First-principles data

| Formula | Symmetry | Theory | Result |
|---|---|---|---|
| Li2BaSiS4 | I-42m | HSE06 | calculated band gap E_g 3.71 eV |
| Na3Fe(BO3)2 | P21/c | r²SCAN+U | elastic shear modulus 42 GPa; modulus of elasticity 104 GPa |
| Fe7Ni2 | P-3m1 | r2SCAN | compression modulus 186 GPa |
| Li2GeN2 | P21/c | r2SCAN | compression modulus 89 GPa |
| Li2SrSiTe4 | I-42m | HSE06 | calculated band gap E_g 1.32 eV |
| CsY3Cu2Te6 | C2/m | HSE06, with r²SCAN's spin-orbit correction | calculated bandgap of the PV cell absorber 0.99 eV |
| Cr6Ni16Si7 | Fm-3m | r2SCAN | net magnetic moment μ 0.28 μ_B/atom |
| CsTa(PO4)2 | C2/m | G0W0 with spin-orbit coupling | calculated band gap E_g 6.42 eV |